First-principles data

Within r²SCAN, the Y2Ga3Al3(BO3)8 (01-1) surface [P1, No. 1] is found to have a surface formation energy of 0.96 J/m^2. RbRe3As2 [C2/m, No. 12] was studied in r²SCAN (remark: with spin-orbit coupling), where its formation energy ΔE_cp relative to the most competing phases equals 47 meV/atom.